Crystal & Space group & Case & Theory & Remark & Result \\
\hline
SiO2 on Si0.75Ge0.25(110) strained to Si & - & Si dangling bond (backed by two O and one Si) with P in place of the Si (charge 0; 1.5 Å into the amorphous SiO2 from the interface; nearest its centre are P at 0.0 Å, O at 1.6 Å and O at 1.6 Å) in a stack & PBEsol on HSE06 geometries & atoms' shifts narrowly missed their lab check; one small model of the interface & initial-state ΔBE(O 1s) due to the defect (avg. of 2 atoms, 1.6 Å from defect center) 0.49 eV; initial-state Si 2p XPS shift produced by the defect at a single atomic site 2.3 Å from its center 0.13 eV; initial-state ΔBE(Si 2p) due to the defect (avg. of 2 atoms, 3.1 Å from defect center) 0.19 eV; initial-state ΔBE(O 1s) due to the defect (avg. of 2 atoms, 3.5 Å from defect center) -0.01 eV; initial-state ΔBE(Si 2p) due to the defect (avg. of 2 atoms, 3.6 Å from defect center) 0.01 eV; initial-state O 1s core-level shift (CLS) in binding energy due to the defect for a single atom at 3.7 Å from its centre (lower in value of 2 inequivalent sites there) 0.00 eV \\
surface-fluorinated α-Al$_{2}$O$_{3}$(0001), 15.3 F nm⁻² & - & ligand transfer F* + BI3 → I* + BFI2, which hands I to a top Al atom (originally bonded to 3 O and 3 F), 1.37 nm² surface cell & r2SCAN+rVV10 & this method missed its lab check on barriers; a surface atom is also pulled from its site & reaction barrier with respect to the adsorbed reactant 2.91 eV; transition state energy with respect to the separated reactants 2.51 eV; E$_{a}$,rev (from the adsorbed products) 0.81 eV; overall barrier height with desorption, max(E$_{j}$ − E$_{i}$) for state j after state i 2.91 eV \\
Al8SbAs7 & F-43m & interstitial C, an ordered alloy & DD-RSH-CAM & a lower state may be missing; a charge may not be stable; this method missed its lab check & charge-state transition level (0/-1) referenced to the VBM 1.43 eV; charge-state transition level (0/-1) under the CBM 0.36 eV \\
2H-MoTe$_{2}$ (space group P63/mmc) with Nb replacing 4.17% of the Mo atoms (5.4×10²⁰ cm⁻³) & - & non-SOC calculation, bulk layered phase, ordered array of charge-neutral dopants, undoped lattice constants from r2SCAN+rVV10 & TASK on r2SCAN+rVV10 geometries & the same calculation in HSE06 missed its lab check & optical effective mass along c of the undoped host in the rigid-band approximation at the same hole concentration 2.01 m_e; m$_{opt}$,⊥c of the pristine host under rigid-band hole doping to the same carrier concentration 0.926 m_e \\
As1 In1 & F-43m, No. 216 & sheared along [1-10] on (111), cell otherwise free to relax & GGA-PBEsol & - & shear force per unit deformed area at 1.4% shear strain 0.29 GPa; shear force per unit deformed area at 3.5% shear strain 0.73 GPa; shear force per unit deformed area at 7% shear strain 1.42 GPa; shear force per unit deformed area at 10.5% shear strain 2.05 GPa; shear force per unit deformed area at 14% shear strain 2.60 GPa; shear force per unit deformed area at 17.5% shear strain 3.05 GPa \\
amorphous Ga-Zn oxide (Ga:Zn = 5:1) & - & O atom (bonded to 2 Ga and 1 Zn; 3.51 Å from the defect) at interstitial H (charge -1; as a hydroxyl; nearest metals Ga at 2.3 Å, Ga at 2.6 Å, Ga at 2.7 Å, Zn at 3.0 Å and Ga at 3.2 Å) & r2SCAN meta-GGA & not checked against measurements; a learned potential made the glass; metals trap two of the electrons; includes a lasting rearrangement of the glass; without the cell's charged background, about 0.2 eV higher per unit of positive charge; with the core hole its sign may differ & initial-state O 1s core-level shift (CLS) from the mean O binding energy in the defect-free film -0.60 eV; change in the atom's initial-state O 1s binding energy on introducing the defect -0.32 eV \\
α-cristobalite SiO$_{2}$(101) with a single-silanol density of 4.9 nm⁻² & - & band of the bend of OH bonded to Si (the higher in wavenumber of 2 such; 2 modes per cell) at the reacting site after the step O-SiMe3* + Sn(NMe2)4 → O-Sn(NMe2)3* + SiMe3(NMe2) (earlier: SiMe3(NMe2) binds at O-H and loses NMe2 as HNMe2), cell area 1.6 nm² & rev-vdW-DF2 & such values missed their lab check in r2SCAN+rVV10; the product may have lower forms & harmonic band position averaged over modes with intensities as weights 1023 1/cm \\
the reaction Pt(cod)* → Pt* + cod* on Pt(111) & - & cod: 1,5-cyclooctadiene & harmonic transition-state theory on optB88-vdW//rev-vdW-DF2 & the same calculation in rev-vdW-DF2 missed its lab check on barriers; a much lower path may exist; DFT didn't follow the whole path & log₁₀ of the forward rate constant k$_{f}$ (s⁻¹) at 200 °C -10.9; log₁₀ of the forward rate constant k$_{f}$ (s⁻¹) at 300 °C -7.0; log₁₀ of the forward rate constant k$_{f}$ (s⁻¹) at 400 °C -4.2; log10 of the reverse rate constant in s⁻¹ at 300 °C, per site at unit coverages 3.9 \\
C1 Hf1 & Fm-3m, No. 225 & vacancy-mediated migration of Rh, occupying the C lattice site, associated with a missing C atom & RPBE on r2SCAN geometries & the same calculation in r2SCAN missed its lab check & activation energy of diffusion at a fixed vacancy concentration 2.65 eV \\
W & Pm-3n, No. 223 & vacancy-mediated migration of Mn, occupying the W lattice site, associated with a missing W atom & optB86b-vdW on r2SCAN geometries & the same calculation in r2SCAN missed its lab check on differences between solutes & activation energy of diffusion with equilibrium vacancies 6.29 eV; activation energy of diffusion at a fixed vacancy concentration 2.68 eV \\
decomposition of Ti(C$_{6}$H$_{6}$)$_{2}$* to Ti(C$_{6}$H$_{6}$)* + C$_{6}$H$_{6}$* on C54-structured TiSi$_{2}$(111) with Si termination and a precoverage of 8.8 Si/nm² & - & surface cell area 1.82 nm² & RPBE//rev-vdW-DF2 & the search may have missed a lower arrangement of the layer; DFT didn't follow the whole path & E$_{a}$ from the adsorbed reactant 0.37 eV; apparent activation energy relative to the gas-phase reactant -0.16 eV \\
InAlP2 & P-4m2 & C on Al's site & HSE06 hybrid DFT & this method missed its lab check & most positive stable charge state 1 e; lower limit of the stable charge states -1 e \\
second transition state of F⁻ attack on the SiGe model cluster Si(OH)$_{3}$-Ge(SiH$_{3}$)$_{3}$ in aqueous solution (Si–Ge cleavage pathway) & - & 3 further explicit waters, etchant at 1 mol/L, associative path; at this point: Si-Ge breaks & ωB97M-V/SMD//B3LYP-D4 & - & Wiberg bond order between the central Si and the leaving Ge 0.41; net atomic charge of the silicon centre from intrinsic atomic orbitals 1.83 e; IAO partial charge of the leaving germanium atom -0.52 e \\
gas-phase dissociative ionization e⁻ + ScH(NEtMe)2 → Sc(NEtMe)2⁺ (rearranged) + H + 2 e⁻ & - & - & r2SCAN-D4//ωB97X-D3(BJ) & not checked against measurements & 0 K thermochemical limit for the reaction 7.85 eV \\
Mg-doped monoclinic Hf$_{0.75}$Zr$_{0.25}$O$_{2}$ (P21/c) with Mg on 3.12% of cation sites and charge-compensating vacancies on 1.56% of O sites & - & zero stress, one Hf$_{23}$Zr$_{8}$MgO$_{63}$ special quasirandom structure (SQS) & r2SCAN+rVV10 & not checked against measurements & ΔE vs. Pca2_1 -40.6 meV per formula unit \\
bare (110) face of Mo & - & one impact of a neutral 75 eV Ar atom, perpendicular incidence, nominal impact point 0.1 Å from the topmost Mo, incidence axis 0.10 Å from Mo in the top layer and 1.47 Å from Mo 2.1 Å below that layer, T$_{s}$ = 0 K & RPBE on r2SCAN geometries & not checked against measurements; a longer run might end differently; not converged with the k-mesh; one trajectory, not a mean & E(relaxed slab) + E(departed species at rest) − E(initial slab) − E(free projectile) 2.81 eV \\